the gas-phase dissociative ionization e⁻ + NbCl4(NHMe) → NbCl4⁺ + NHMe + 2 e⁻ was studied in CCSD(T)//ωB97X-D3(BJ) (remark: not checked against measurements; some of this molecule's thresholds have a large triples correction), where its thermochemical threshold E_th(0 K) equals 10.52 eV.
the gas-phase dissociative ionization e⁻ + La(iPr-fmd)3 → La(iPr-fmd)2⁺ + iPr-fmd + 2 e⁻ (iPr-fmd: N,N'-diisopropylformamidinato) was studied in PBE0-D3(BJ)//ωB97X-D3(BJ) (remark: not checked against measurements), where its thermochemical threshold E_th(0 K) equals 8.85 eV.
the gas-phase ion-pair formation e⁻ + BMe2(NiPr2) → BMe2⁻ + NiPr2⁺ (rearranged) + e⁻ was studied in B2GP-PLYP-D3(BJ)//ωB97X-D3(BJ) (remark: not checked against measurements), where its thermochemical threshold E_th(0 K) equals 9.69 eV.
Within PBE0-D3(BJ)//ωB97X-D3(BJ), the gas-phase dissociative ionization e⁻ + Zr(NCO)(NMe2)3 → Zr(NCO)(NMe2)2⁺ + NMe2 + 2 e⁻ (remark: not checked against measurements) is found to have a thermochemical threshold E_th(0 K) of 9.55 eV.